Simulation summary

arsenic oxide trifluoride in P1 was studied in r2SCAN+rVV10, where its energy above the hull (EAH) equals 6 meV atom⁻¹, its cohesion energy equals 3.71 eV per atom and its density ρ equals 3.87 g/cm^3.

Free holes in MgTiIrGa in F-43m was studied in r2SCAN + SOC (remark: The undoped crystal's own electrons and holes change the coefficient by 10 μV/K or more up to 10¹⁸ per cm³ at 900 K, and the second set's often at heavier doping and lower temperature too. Those values hang on the gap, and on giving electrons and holes the same relaxation time. HSE06 gives these bands a gap of 1.49 eV), where its thermoelectric power (TEP) at 300 K with doping of 1e+18 per cubic centimetre equals 605 μV K⁻¹, its thermoelectric power (TEP) at 300 K with doping of 1e+19 per cubic centimetre equals 408 μV K⁻¹, its thermoelectric power (TEP) at 300 K with doping of 1e+20 per cubic centimetre equals 220 μV K⁻¹ and its thermoelectric power (TEP) at 300 K with doping of 1e+21 per cubic centimetre equals 91 μV K⁻¹.

CaHf(BO3)2 in R-3 (at 600 K) was studied in r2SCAN meta-GGA, where its median free path of the heat carriers equals 16 nm, its median speed of heat-carrying phonons equals 3.0 km s⁻¹ and its thermal-conductivity-weighted median phonon lifetime equals 5.2 ps.

minyulite (KAl₂(PO₄)₂(OH)·4H₂O) was studied in r2SCAN and r2SCAN+rVV10 (remark: signs depend on the cell's orientation), where its Pockels tensor component r42 (electronic part) equals -0.36 pm/V, its Pockels tensor component r51 (electronic part) equals -0.23 pm/V, its Pockels tensor component r23 (electronic part) equals -0.36 pm/V, its Pockels tensor component r13 (electronic part) equals -0.23 pm/V and its Pockels tensor component r33 (electronic part) equals 0.06 pm/V.

SrAg₂SnS₄ in I222 was studied in r2SCAN + SOC (remark: The undoped crystal's own electrons and holes change the coefficient by 10 μV/K or more up to 10¹⁸ per cm³ at 600 K and up to 10¹⁹ at 900 K, and the second set's often at heavier doping and lower temperature too. Those values hang on the gap, and on giving electrons and holes the same relaxation time. r2SCAN usually makes a gap too narrow. HSE06 gives these bands a gap of 1.11 eV), where its conductivity-to-relaxation-time ratio (undoped, c direction, 300 K) equals 9.3e-06 ×10¹⁸ per Ω m s, its conductivity-to-relaxation-time ratio (undoped, c direction, 600 K) equals 0.0063 ×10¹⁸ per Ω m s and its conductivity-to-relaxation-time ratio (undoped, c direction, 900 K) equals 0.070 ×10¹⁸ per Ω m s.

Within r2SCAN and r2SCAN+rVV10, ordered Mg₀.₅Hg₀.₅Se in Pmn2₁ is found to have an ε_s of 12.6.

Within r2SCAN meta-GGA, CaZrO3 in R3c (at 600 K) is found to have a lattice heat conductivity of 4.4 W/m-K, a lattice contribution to thermal conductivity in the isotopically pure limit of 4.4 W/m-K, a phonon thermal conductivity κ_ph in grains of size 100 nm of 3.4 W/m-K, a thermal diffusivity of the lattice of 1.5 mm²/s, a C_V per unit volume of 2.94 MJ/(m³ K) and a heat-capacity-weighted anharmonic phonon linewidth as a percentage of frequency of 4.4.

Within r2SCAN meta-GGA, Ga₄B₆O₁₅ in R3 is found to have a maximum longitudinal piezoelectric stress coefficient of 0.20 C/m2, a maximum longitudinal piezoelectric strain coefficient of 2.3 pC/N, a largest shear piezoelectric strain coefficient of 4.5 pC/N, a magnitude of the hydrostatic piezoelectric coefficient d_h of 0.5 pC/N, a largest longitudinal piezoelectric voltage constant of 41.9 mV m/N and a (k_t²)_max of 0.5 %.